{"formula": "Ruddlesden–Popper Li2SrTa2O7", "sg": "I4/mmm", "xc": "PBEsol", "energy of formation [eV/atom]": -2.89}
{"formula": "Na2GeSnO4", "sg": "P-6m2", "xc": "PBEsol", "remark": "doubtful: it includes the strain energy of another functional's geometry", "energy of formation [eV/atom]": -1.33}
{"formula": "Mg6O5S", "sg": "P2/m", "xc": "MACE-MPA-0 (machine-learned potential)", "energy of formation [eV/atom]": -2.42}
{"formula": "carborundum (SiC)", "sg": "P6_3/mmc", "experiment": "SiC (3C, F-43m): formation enthalpy = -62.7 kJ/mol (298 K)", "xc": "r²SCAN", "remark": "doubtful", "energy of formation [eV/atom]": 0.50}
{"formula": "WZrS2Te2", "sg": "Pm", "xc": "r2SCAN+rVV10", "remark": "doubtful: it includes the strain energy of another functional's geometry", "energy of formation [eV/atom]": -0.85}
{"formula": "Al2PAs", "sg": "R3m", "xc": "PET-OMAD-S+D3(BJ) (machine-learned potential)", "energy of formation [eV/atom]": -0.43}
{"formula": "InNa3O2", "sg": "Pmmm", "xc": "SevenNet-l3i5 (machine-learned potential)", "energy of formation [eV/atom]": -0.91}
{"formula": "Al2Sc2InGa2N7", "sg": "Imm2", "xc": "r²SCAN", "energy of formation [eV/atom]": -0.94}
{"formula": "PbZnO2", "sg": "P4mm", "xc": "LDA", "energy of formation [eV/atom]": -1.32}
{"formula": "RuIr3GeSi3", "sg": "R3", "xc": "r²SCAN", "energy of formation [eV/atom]": -0.45}
{"formula": "Al2AsSb", "sg": "R3m", "xc": "r²SCAN", "energy of formation [eV/atom]": -0.41}
{"formula": "KNaCrO3", "sg": "C2/c", "xc": "PBE+U", "energy of formation [eV/atom]": -2.06}
{"formula": "AgCuCl2", "sg": "R-3m", "xc": "PBEsol", "energy of formation [eV/atom]": -0.34}
{"formula": "Li2GaAlGe2", "sg": "F-43m", "xc": "PBE+D3", "remark": "doubtful: it includes the strain energy of another functional's geometry", "energy of formation [eV/atom]": -0.32}
{"formula": "VPbS2", "sg": "P6_3/mmc", "xc": "r²SCAN", "energy of formation [eV/atom]": -0.88}
{"formula": "Mg4Sb2O9", "sg": "P-3c1", "xc": "PBE", "energy of formation [eV/atom]": -2.12}
{"formula": "HfPtSe2Te2", "sg": "P2/m", "xc": "LDA", "remark": "doubtful: it includes the strain energy of another functional's geometry", "energy of formation [eV/atom]": -0.63}
{"formula": "MoMnO4", "sg": "Cmmm", "experiment": "MoMnO4 (C2/m): formation enthalpy = -284.8 kcal/mol, or -2.058 eV/atom (298 K, solution calorimetry)", "xc": "RPBE", "remark": "doubtful", "energy of formation [eV/atom]": -1.82}
{"formula": "VSn3S8", "sg": "R-3m", "xc": "PBE", "energy of formation [eV/atom]": -0.42}
{"formula": "Hf5CP4", "sg": "R-3m", "xc": "MACE-MPA-0 (machine-learned potential)", "energy of formation [eV/atom]": -1.17}
{"formula": "NaLaHf2O6", "sg": "P4/mmm", "xc": "r²SCAN", "remark": "doubtful: it includes the strain energy of another functional's geometry", "energy of formation [eV/atom]": -3.60}
{"formula": "In3GaNSb3", "sg": "Pmm2", "xc": "PBEsol", "energy of formation [eV/atom]": 0.14}
{"formula": "HfTiVN3", "sg": "I4mm", "xc": "PBEsol", "energy of formation [eV/atom]": -1.68}
{"formula": "Ru3RhAl4", "sg": "Im-3m", "xc": "r²SCAN", "energy of formation [eV/atom]": -0.85}